Computed values

zinc-blende InSb (F-43m), Re on In's site by r2SCAN+rVV10 => nearest-neighbour Re–Sb distance, charge state +1 2.60 Å, Re displacement from the ideal lattice site, charge state +1 0.05 Å, nearest-neighbour Re–Sb distance, charge state 0 2.60 Å, Re displacement from the ideal lattice site, charge state 0 0.05 Å